Computed values

- GeSSe (No. 9): PET-MAD-S 1.6 (machine-learned potential) B0 23 GPa
- Al3PAs2 (No. 44), 4 GPa: PET-OMat-S (machine-learned potential) atomic volume 21.5 Å³ per atom
- Mg2Zn3Se3Te2 (No. 160): MACE-MPA-0+D3(BJ) (machine-learned potential) heat of formation -0.72 eV per atom
- Sc2CAs (No. 194): LDA heat of formation -0.91 eV per atom
- MgBr2 (P63mc): rev-vdW-DF2 lowest zone-center optical phonon frequency (negative if imaginary) 19.38 cm-1, lattice thermal conductivity (κxx + κyy + κzz)/3 at 300 K 3.891 W m⁻¹ K⁻¹, lattice thermal conductivity κ⊥ (normal to c) at 300 K 5.486 W m⁻¹ K⁻¹, lattice contribution to the c-axis thermal conductivity at 300 K 0.700 W m⁻¹ K⁻¹, κl,avg (300 K, no isotope scattering) 3.924 W m⁻¹ K⁻¹
- Hf2Ti2CN3 (P-3m1): HSE second-order elastic constant C33 657.8 GPa, second-order elastic constant C44 83.99 GPa, Hill-averaged Poisson ratio 0.270, polycrystalline longitudinal sound velocity 6.910 km s⁻¹, isotropic aggregate VS 3.878 km s⁻¹, Debye temperature from elastic constants 582.9 K
- In4GaP3Sb2 (R3m): PET-OMAD-S (machine-learned potential) heat of formation -0.09 eV per atom
- Mg3PI3 (No. 6): PET-MAD-S 1.6+D3(BJ) (machine-learned potential) lowest zone-center optical phonon frequency (negative if imaginary) 34.58 cm-1
- SrAg2S2 (P-3m1): LDA Debye temperature from elastic constants 259.8 K
- Ba2P (I4/mmm), on the lattice of Ba2As: HSE lowest zone-center optical phonon frequency (negative if imaginary) -48.66 cm-1
- Ca2Au2AsBi (No. 156): optB88-vdW heat of formation -0.75 eV per atom
- Hf2BTe (No. 166): HSE atomic volume 18.8 Å³ per atom
- CaAg2In (No. 225): HSE lowest zone-center optical phonon frequency (negative if imaginary) 66.18 cm-1
- ZnIn3BiTe4 (P1): PET-OMat-S+D3(BJ) (machine-learned potential) modulus of rigidity (Hill average) 15.23 GPa, Young's modulus (Voigt–Reuss–Hill average) 38.26 GPa, Hill-averaged Poisson ratio 0.256, polycrystalline longitudinal sound velocity 2.759 km s⁻¹, isotropic aggregate VS 1.579 km s⁻¹, Debye temperature from elastic constants 161.1 K
- AcScF6 (No. 166), 8 GPa: r²SCAN theoretical smallest valence-to-conduction band gap at the same k-point 7.299 eV
- Y3AgAl3Ge2 (No. 189): GGA-PBEsol second-order elastic constant C33 163.9 GPa, second-order elastic constant C44 75.20 GPa, Hill-averaged Poisson ratio 0.256, polycrystalline longitudinal sound velocity 5.302 km s⁻¹, isotropic aggregate VS 3.035 km s⁻¹, Debye temperature from elastic constants 370.7 K